DFT results

| formula | space group | system | method | remark | result |
|---|---|---|---|---|---|
| single Ca adatom on a free-standing h-BN monolayer containing a single N vacancy | - | - | RPBE on r²SCAN+rVV10 geometries | not checked against measurements | energy barrier for penetration through the sheet from above, measured from the landing site 3.58 eV; through-sheet diffusion barrier from below, starting at the landing site 3.58 eV |
| Al in place of Zn at the 180° domain wall on (11-20) in wurtzite ZnO | - | the armchair inversion boundary, charge +1, one defect per 116 Å² of wall, wall moving held flat | HSE06 on r²SCAN+rVV10 geometries | not checked against measurements; uncorrected for its images' field, which can attract the wall | Eb (wall step through the defect, easier direction) 1.119 eV; harder-direction activation barrier for a domain-wall step across the defect 1.120 eV; ΔE_barrier for the DW to pass the defect, overall, easier direction 1.123 eV; highest overall energy barrier for domain-wall motion past the defect in the harder direction 1.123 eV |
| free-standing HfO2 slab (parent phase: polar orthorhombic Pca21, orientation: (011), cation layers: 8) | - | bulk P along [001], H2O surface density of 2 per 37 Å² on each of the two faces | r²SCAN+rVV10 | not checked against measurements | (d_7,8 − d_bulk)/d_bulk for cation planes numbered from the +P face -8.2 % |
| zinc-blende GeSi | F-43m | N interstitial defect | G0W0@r²SCAN + r²SCAN relaxation energies | a lower state may be missing; not converged with the cell's size; not checked against measurements | trap level Et − Ev (+/0) 0.43 eV; trap level Et − Ev (0/−) 0.65 eV |
| rearranged F-containing amorphous Al2O3 after adsorption of 3.6 HF/nm² | - | 1.11 nm² slab cell | r²SCAN+rVV10 | a rebuilt layer, which a real surface needn't reach; one patch of a glass that a learned potential made | total number of ruptured back bonds in the cell 7 |
| H_i defect in amorphous In-Zn oxide, cation ratio In:Zn = 5:1 | - | 174-atom supercell, sample 4 | HISS + transition-state theory with r²SCAN prefactors | a learned potential made the glass; the activation energy is too high, to judge by measurements | log10 of the defect diffusivity in cm²/s, charge +1, 100 °C -21.8; log10 of the defect diffusivity in cm²/s, charge +1, 200 °C -17.3; log10 of the defect diffusivity in cm²/s, charge +1, 300 °C -14.4; log10 of the defect diffusivity in cm²/s, charge +1, 400 °C -12.4 |
| Si(111), with one H on each top Si atom | - | etch step (*Si)SiHF2 + HF(g) → *SiH + SiHF3(g) (HF breaking the last Si-Si back bond), 1.15 nm² cell | r²SCAN+rVV10 | - | length of the Si–H bond formed in the reaction, in the product geometry 1.50 Å |
| nitrogen adatom on a clean nickel (111) surface | - | coverage of 1.20 nm⁻² | RPBE | - | shortest adsorbate–surface N–Ni distance 1.76 Å |
| Pca2₁ HfO2 with 3.12% Ca on cation sites, compensated by vacancies on 1.56% of O sites | - | coherent with the (001) plane of the polar phase at +1% biaxial strain, in its own most stable orientation, one SQS supercell (Hf31CaO63) | r2SCAN meta-GGA | not checked against measurements | calculated E_gap (counting any defect levels) 4.15 eV |
| ZnO/W(110) adsorption system | - | - | rev-vdW-DF2 | this method missed its lab check; some starts fell apart, so it may be short-lived | ΔEf (vs. Zn(s), H2O(g), H2(g)) -1.09 eV |
| C | Fd-3m | Ni interstitial defect, neutral charge state | r²SCAN + T-matrix and Boltzmann transport | this method missed its lab check | critical defect concentration for a 10% drop in κL at 300 K 7.1e+17 cm⁻³; critical defect concentration for a 50% drop in κL at 300 K 1.2e+19 cm⁻³ |
| [Ga(CN)(H2O)5]²⁺ dissolved in water | - | octahedral, singlet, ligand bound by 1 C; ligand, in any protonation state: cyanide | B3LYP-D4/C-PCM with no outer waters | - | d(Ga–C_ligand) 2.010 Å; d_min(Ga–OH2) 2.026 Å; largest Ga–Ow bond distance 2.042 Å |